Computed values

compound  space group  case  theory  remark  result
a regular Al-O bond near the interface of Al2O3 on As-terminated In0.5Ga0.5As(001)  -  1.0 Å into the amorphous Al2O3 from interface 1, the upper As-terminated (001) face of In0.5Ga0.5As against Al2O3, total charge 0, reaction: Al-O + NH3 → Al-NH2 + H-O  RPBE  one path at one site in one model; the bonds that change differ from those named; an end point may not be fully relaxed; the products have a lower arrangement; not checked against measurements  EFS relative to neutral site + NH₃(g) 2.59 eV
wurtzite GaN  P6₃mc  Au_{Ga}, charge 0, spin 1, about Cs symmetry, nucleus: Au with 4 N at 2.12 to 2.20 Å, part of the defect and with the most spin  HSE06  transition-metal guests' couplings missed their lab check; the ground state is unsure; the orbital term is left out, and may be large  ¹⁹⁷Au principal hyperfine coupling constant of smallest magnitude -97.3 MHz; A(¹⁹⁷Au) principal value (second largest in magnitude) -106 MHz; largest-magnitude principal value of the ¹⁹⁷Au hyperfine tensor -117 MHz; ¹⁹⁷Au isotropic hyperfine constant, core-polarization contribution -45.8 MHz
c-BN  -  C_{N}–C_{N} complex, charge +1, spin 1/2, about C2v symmetry, nucleus: B with 4 N at 1.56 to 1.57 Å, 2.82 Å from the atom with the most spin  r2SCAN on HSE06 geometries  -  ¹¹B nuclear quadrupole coupling eQV_zz/h -0.11 MHz; Voronoi spin population of the atom -0.003 electrons
defect-free single crystal of CsCl-type RhAl  -  pulled normal to (111) at 0 K with the lateral lattice held and no shear, in its smallest cell, which allows no slip, tension positive  PBEsol  -  σnn(ε = 0%) 0.0 GPa; σnn(ε = 3%) 9.7 GPa; σnn(ε = 6%) 16.7 GPa; σnn(ε = 9%) 21.6 GPa; σnn(ε = 12%) 25.0 GPa; σnn(ε = 15%) 27.1 GPa
4H-SiC  -  Coᵢ, 4H polytype, charge +1, 2 unpaired electrons, no free-carrier scattering, averaged over directions  r2SCAN + T-matrix and Boltzmann transport  this method missed its lab check on dopants that give free carriers; the defect's scattering is probably a little low; leaves out scattering by the defect's spin or reorientation  concentration of defects at which the phonon thermal conductivity at 300 K falls by 10% 3.5e+18 per cm³; concentration of defects at which the phonon thermal conductivity at 300 K falls by 50% 7.2e+19 per cm³
slab of Si₀.₅Ge₀.₅(100)-(2×1) with one Cl at each end of every surface dimer  -  one impact of a neutral 25 eV Kr atom, incident along the normal, on a line that passes 0.53 Å from Cl 2.0 Å above the top and 1.22 Å from Ge at the top, slab at 0 K  r2SCAN molecular dynamics  not checked against measurements; one trajectory, not a mean  number of ruptured slab bonds left unhealed between the remaining atoms after relaxation 8; count of newly formed bonds among the remaining slab atoms after relaxation 8
elementary step Al(Me-amd)(CH₃)* → Al(CH₃)* + Me-amd* on the Co(0001) surface  -  Me-amd: N,N'-dimethylacetamidinate  optB88-vdW//rev-vdW-DF2  the same calculation in rev-vdW-DF2 missed its lab check  reaction barrier measured from the adsorbed reactant 0.37 eV
bare hexagonal La₂O₃(0001) surface  -  F atom (bonded to 3 La of the surface; F-surface La 2.36 to 2.98 Å) of reacted XeF2 (split into Xe (on La) and 2 × F (on La)), coverage 0.83 per nm²  r2SCAN ΔSCF on r2SCAN+rVV10 geometries  its lab check passed, but had no case like this; other products may be lower; a little less sure, as it converged slowly  F 1s core ionization energy (relative to the vacuum level of the surface with no adsorbate, calibrated using one experimental peak) 688.20 eV
reaction Ni(EtCp)2* → Ni(cyclo[C(CHCH3)CHCHCHCH])(EtCp)* + H* on Al/Ni-terminated NiAl(110) precovered with 21.9 Ni per nm²  -  1.64 nm² cell  harmonic transition-state theory on RPBE//rev-vdW-DF2  the program warned about an electronic state; may be too fast, as any rise to the separated fragments isn't counted  decadic logarithm of the forward rate coefficient in s⁻¹ at 200 °C 5.7; decadic logarithm of the forward rate coefficient in s⁻¹ at 300 °C 7.0; decadic logarithm of the forward rate coefficient in s⁻¹ at 400 °C 7.8; log10 of the reaction probability per gas-surface collision at 300 °C -7.6
monoclinic HfO2  P21/c  Nb on Hf's site next to interstitial F, charge -2, spin 1, about C1 symmetry, nucleus: Hf with 7 O at 2.01 to 2.27 Å, 3.37 Å from the atom with the most spin  PBEsol on HSE06 geometries  hardly checked against measurements for such a metal; the isotropic part lacks core polarization  ¹⁷⁷Hf isotropic hyperfine parameter a_iso 8.44 MHz; axial part (A∥ − A_iso)/2 of the ¹⁷⁷Hf hyperfine tensor -0.17 MHz
amorphous In-Ga-Zn oxide (In:Ga:Zn = 3:2:1)  -  O atom (of a hydroxyl; neighbours Zn at 2.20 Å (which has 4 O), In at 2.24 Å (6 O), In at 2.26 Å (5 O); H at 0.968 Å; 0.97 Å from the defect) at interstitial H (charge -1; as a hydroxyl; nearest metals In at 2.6 Å, Zn at 2.6 Å, In at 2.7 Å, Ga at 2.8 Å and Ga at 3.0 Å)  HSE06 ΔSCF on r2SCAN geometries  a learned potential made the glass; it may ionize in a larger cell; metals trap two of the electrons, and in HSE06 such forms are almost never as stable as charge +1; without the cell's charged background, about 0.2 eV higher per unit of positive charge  core-electron binding energy shift ΔCEBE of O 1s from the O mean in the defect-free film 1.42 eV
product complex of the gas-phase ligand exchange MgCp2 + AlCl3 → MgCpCl + AlCpCl2  -  singlet  PBE0-D3(BJ)//ωB97X-D3(BJ)  not checked against measurements  enthalpy relative to the separated reactants at 298 K -136.6 kJ mol⁻¹
gaseous TiCl2(NMe2)  -  name: dichloro(dimethylamido)titanium  binary-encounter-Bethe (BEB) theory on G0W0 levels//ωB97X-D3(BJ)  not checked against measurements  peak electron-impact TICS 18.9 Å²; electron impact energy at maximum σ_ion 72 eV
a-GeSe₂  -  one NH3 molecule  transition-state theory on r2SCAN+rVV10  not checked against measurements; a learned potential made the glass; may hold only below about 10^2 Pa; uncertain by an order of magnitude or more; a real film may be far more permeable; in some cells a lower path may be missing, or the top is approximate, as no saddle converged, or one of the path's saddles is unconfirmed, so the barrier may be too low  log10 permeability in mol/(m s Pa) at 25 °C (dilute-gas limit, median of 5 cells) -20.3
amorphous In-Ga-Zn oxide (In:Ga:Zn = 1:4:1)  -  Ga atom (bonded to 5 O; to 4 O without the defect; 2.52 Å from the defect) at interstitial H (charge -1; as a hydroxyl; nearest metals Ga at 2.3 Å, Ga at 2.5 Å, Ga at 2.5 Å, Ga at 2.6 Å and Ga at 2.7 Å)  LAK on r2SCAN geometries  such values missed their lab check; a learned potential made the glass; it may ionize in a larger cell; metals trap two of the electrons, and in HSE06 such forms are almost never as stable as charge +1  nuclear quadrupole coupling constant C_Q of ⁷¹Ga 17.4 MHz
SiBr₂Cl* dissociation to SiBrCl* + Br* over Si-terminated HfSi(210) (lattice constants b < c < a)  -  -  r2SCAN+rVV10//rev-vdW-DF2  not checked against measurements  ΔE_rxn (species adsorbed separately) -0.30 eV
LaF₃ (0001)  -  ligand transfer F* + NbCl5 → Cl* + NbFCl4, which hands Cl to a top La atom (originally bonded to 9 F), 1.33 nm² cell  ωB97M-V//r2SCAN+rVV10  r2SCAN+rVV10 missed its lab check on barriers; a higher saddle may lie on the way; a lower path may exist  activation barrier relative to the adsorbed state 0.85 eV; ETS relative to the separated reactants -1.00 eV; reverse activation barrier relative to the adsorbed products 0.21 eV
V_O near the a-HfO₂/a-Al₂O₃ interface  -  1.9 Å into the amorphous Al2O3 from interface 1, at a site bonded to 3 Al  HISS  one site in one model; not converged with the cell's size; a lower structure may be missing; the same calculation in HSE06 missed its lab check  +2/0 trap level above the valence band edge of amorphous HfO₂ 4.54 eV
OH-terminated anatase TiO₂(001) with 4.7 terminal OH groups per nm²  -  reaction O-H* + O-Ti(OH)3* → (O)2Ti(OH)2* + H2O (condensation; following O-H* + TiCl4 → O-TiCl3* + HCl and then O-TiCl3* + H2O → O-TiCl2(OH)* + HCl and then O-TiCl2(OH)* + H2O → O-TiCl(OH)2* + HCl and then O-TiCl(OH)2* + H2O → O-Ti(OH)3* + HCl; the grafted Ti is bonded to two O of the surface), 1.28 nm² cell  HSE06-D3(BJ)//r2SCAN+rVV10  not checked against measurements; the path ends above the lowest product, and the step's own rise may be far lower  overall kinetic barrier for reaction and desorption (largest cumulative climb between any state and a later one) 1.93 eV
the reaction MoO2(acac)2* + H* → MoO2(acac)* + Hacac* on Mo(321) precovered with 7.8 H per nm²  -  1.67 nm² cell, Hacac: acetylacetone (enol), acac: acetylacetonate  rev-vdW-DF2  the barrier may be far too high, as the path may not begin at the reactant's lowest pose; DFT didn't follow the whole path  r(Mo···O) of the scissile bond in the transition structure 2.00 Å; O-H bond length in the transition state (forming bond) 2.25 Å; magnitude of the imaginary vibrational wavenumber at the saddle point, slab kept rigid 144 cm-1; net Bader charge of the adsorbate at the transition state -2.74 e; zero-point vibrational energy correction to the forward reaction barrier 0.06 eV
bare Ru(0001)  -  one impact of a neutral 25 eV Ar atom, incident along the normal, aimed at a point 0.1 Å from the highest Ru atom, on a line that passes 0.10 Å from Ru at the top and 1.48 Å from Ru 2.0 Å below the top, slab at 0 K  r2SCAN molecular dynamics  one trajectory, not a mean  final KE of the retained atoms (t = 584 fs) 4.28 eV; ΔE_pot at end of run (584 fs) 5.79 eV; E_diss (damping into the surrounding solid, end of the 584 fs run) 8.09 eV
bare AlN(101̄0) surface  -  ordered monolayer of the phosphonic acid C6H7O3P (R-PO(OH)2 → RPO3H* + H*, R = phenyl, H* on a surface anion), 2.59 molecules per nm², 2 per cell  rev-vdW-DF2  not checked against measurements; protons moved, so the layer isn't quite the equation's product  average reaction energy per adsorbate (uncoated surface and gas as reference, negative = favourable) -6.64 eV; ΔE_rxn per unit area (vs uncoated surface + gas, negative if exothermic) -17.2 eV/nm²
amorphous oxide of Ga and Zn in the atomic ratio 2:1  -  O atom (bonded to 3 Ga at 1.86 to 1.89 Å), defect-free, quenched sample 5  HSE06 on r2SCAN geometries  such values missed their lab check; a learned potential made the glass  nuclear quadrupole coupling constant C_Q of ¹⁷O 5.69 MHz
SiH₃Cl* → SiH₃* + Cl* on CsCl-type RuSi(110), Ru/Si termination, 6.2 CO per nm² precoverage  -  0.97 nm² cell  RPBE//rev-vdW-DF2  not checked against measurements; it may split as it lands; the surface itself rearranges  ΔE_rxn (species adsorbed separately) 0.07 eV
amorphous InGaZnO_x (In/Ga/Zn molar ratio 5/1/6)  -  H atom (neighbours Zn at 1.58 Å (which has 3 O), In at 2.24 Å (3 O); nearest O at 2.40 and 2.73 Å) at an O vacancy with one H 3.7 Å away (charge -1; as H on metal; the missing O was bonded to 2 In and 2 Zn; the metals nearest to the vacant site are Zn at 1.8 Å, In at 2.0 Å, Zn at 2.3 Å, In at 2.7 Å and In at 3.4 Å)  r2SCAN  such values missed their lab check, which had only other elements; a learned potential made the glass; it may ionize in a larger cell; metals trap two of the electrons, and in HSE06 such forms are almost never as stable as charge +1  ²H quadrupole coupling constant C_Q 0.058 MHz; ηQ 0.29
α-quartz GeO₂  -  Al_{Ge}, charge +1, spin 1, about C2 symmetry, nucleus: O with 1 Al at 1.84 Å and 1 Ge at 1.86 Å, with the most spin, mean of 2 alike  DD-PBE0 on HSE06 geometries  -  a_iso(¹⁷O) -29.3 MHz; electron–nuclear dipolar coupling constant T for ¹⁷O (A∥ = A_iso + 2T) -67.5 MHz; ¹⁷O NQCC -14.5 MHz; Voronoi spin population of the atom 0.917 electrons
atomic I adsorbed on Al-terminated θ-CuAl2(001) precovered with 6.2 C2H5 per nm²  -  1.46 nm² cell  rev-vdW-DF2  the surface itself rearranges; the layer has a lower arrangement that the search missed  net QTAIM charge on the adsorbate -0.60 e; change in surface work function after adsorption 0.18 eV; highest unscaled harmonic adsorbate frequency ω_max 103 cm-1
single interstitial Ru atom in a-La₂O₃  -  charge +3, Fermi level at mid-gap, mean over cells' lowest sites  PBEsol on r2SCAN geometries  not checked against measurements; a learned potential made the glass; the glass settled further in some cells; this method may prefer other sites  solution energy with bulk ruthenium as the reference state 1.56 eV
w-ZnO:Ca with Ca at 50% of cation sites  -  stress-free, one quasi-random Zn24Ca24O48 cell  LDA  not checked against measurements  basal-plane static dielectric constant at fixed strain 8.59; κ33 (static, fixed strain) 14.25
InGaZnO₄ in a low-density amorphous state at 4.75 g/cm³  -  O atom (bonded to 3 In and 1 Ga; 3.37 Å from the defect) at an O vacancy with one H 3.0 Å away (charge -1; as H on metal; the missing O was bonded to 2 In and 1 Zn; the metals nearest to the vacant site are In at 1.4 Å, In at 2.4 Å, Zn at 2.6 Å, Ga at 3.1 Å and In at 3.7 Å)  r2SCAN  such values missed their lab check; a learned potential made the glass; metals trap two of the electrons, and in HSE06 such forms are almost never as stable as charge +1  nuclear quadrupole coupling constant C_Q of ¹⁷O 2.49 MHz; ηQ 0.43
amorphous oxide of Ga and Zn in the atomic ratio 5:1  -  O atom (of a hydroxyl; neighbours Ga at 1.89 Å (which has 4 O), Ga at 1.90 Å (4 O); H at 0.991 Å; 0.99 Å from the defect) at interstitial H (charge +1; as a hydroxyl; nearest metals Ga at 2.4 Å, Ga at 2.5 Å, Ga at 2.7 Å, Ga at 3.1 Å and Ga at 3.4 Å)  r2SCAN with half a core hole  such values missed their lab check; a learned potential made the glass; includes a lasting rearrangement of the glass  ΔE_onset (O K-edge XAS, relative to the same atom without the defect) 1.79 eV; O K-edge NEXAFS centroid shift referenced to the same atom without the defect 1.26 eV
Si(110) covered with hydrogen except at the reacting site  -  band of the symmetric stretch of H bonded to B and Ge (one mode per cell) at the reacting site after the step B2H6(g) → BH3* + BH3(g) (at two bonded surface atoms (bare Ge and bare Ge)), 1.3 nm² cell  PBEsol  the product may have lower forms  harmonic frequency ω 1695 cm-1